[SOGGA] Ba₂V₃O₉ [P2₁], vanadium-site Hf (site 3 of 3), 1 out of 6: calculated largest energy gap near the Fermi level = 1.916 eV, calculated E_gap (HOMO-LUMO) = 0.546 eV
[GGA-PBEsol] Ba4SrAu2O8 [I4/mmm], Na substituting for Ba, 1 in 12: calculated largest energy gap near the Fermi level = 1.373 eV, calculated E_gap (HOMO-LUMO) = 0.000 eV
[DD-RSH-CAM] Ba₂Ag₅BiS₆ [C2/m], S-site As (next to 3 Ag, 2 Ba and 1 Bi), As doping level: 8.33%: calculated largest energy gap near the Fermi level = 1.702 eV, calculated E_gap (HOMO-LUMO) = 0.000 eV
[GGA-PBEsol] Cs₂NaMnH₆ [P3̄m1], neutral Cs vacancy, 30 atoms per supercell: calculated largest energy gap near the Fermi level = 1.556 eV, calculated E_gap (HOMO-LUMO) = 0.000 eV
[r2SCAN+D3(BJ)] Sb₄S₃SeTe₂ [Cm]: calculated largest energy gap near the Fermi level = 0.251 eV, calculated E_gap (HOMO-LUMO) = 0.251 eV
[HSEsol] CaGa2As2 [P63/mmc]: calculated largest energy gap near the Fermi level = 0.449 eV, calculated E_gap (HOMO-LUMO) = 0.449 eV
[r²SCAN] GaB4P4Sb [I-4], neutral H interstitial, 30-atom cell: calculated largest energy gap near the Fermi level = 0.735 eV, calculated E_gap (HOMO-LUMO) = 0.000 eV
[CAM-B3LYP] α-quartz GeO2 [P3121], Cd substituting for Ge, 11.1% Cd (remark: doubtful): calculated largest energy gap near the Fermi level = 3.855 eV; vs measured: undoped GeO2 (hexagonal, quartz type, P3121): band gap 6.6 eV
[HSE] Mg₂MoInO₆ [R3], Mg-site Ca (site 1 of 2), 1 out of 8: calculated largest energy gap near the Fermi level = 1.927 eV, calculated E_gap (HOMO-LUMO) = 1.383 eV, net spin magnetization integrated over the cell = 4 μB, largest atomic spin magnetic moment = 0.846 μB
[HSE06+D3(BJ)] Sb₂SSeI₂ [Pm], S-site Br, 1 out of 4: calculated largest energy gap near the Fermi level = 1.324 eV, calculated E_gap (HOMO-LUMO) = 0.000 eV
[HSE] Cd₂Zn₃Se₂Te₃ [Cm], Se-site Cl (next to 3 Cd and 1 Zn), Cl doping level: 25%: calculated largest energy gap near the Fermi level = 1.496 eV, calculated E_gap (HOMO-LUMO) = 0.000 eV
[r2SCAN+D3(BJ)-ATM] CsTlI₄ [P2₁/c]: calculated largest energy gap near the Fermi level = 2.160 eV, calculated E_gap (HOMO-LUMO) = 1.453 eV
[GGA-PBEsol] MgPb₂SSe₂ [Imm2], Pb-site In (site 2 of 2), In doping level: 25%: calculated largest energy gap near the Fermi level = 0.204 eV, calculated E_gap (HOMO-LUMO) = 0.000 eV
[PBE0-1/3] Zr₂Sn₃S₅Se₅ [P3m1], S-site Br (site 3 of 5), 1 out of 15 (remark: doubtful): calculated largest energy gap near the Fermi level = 0.979 eV, net spin magnetization integrated over the cell = 0.500 μB, largest atomic spin magnetic moment = 0.103 μB
[HSE] Bi₂In₃SbTe₉, neutral Bi-on-In antisite (site 2 of 2) in a sheet, 30 atoms per supercell: calculated largest energy gap near the Fermi level = 0.892 eV, calculated E_gap (HOMO-LUMO) = 0.892 eV
[DD-PBE0] Rb₂AcYSe₄ [P2/m]: calculated largest energy gap near the Fermi level = 3.360 eV, calculated E_gap (HOMO-LUMO) = 3.360 eV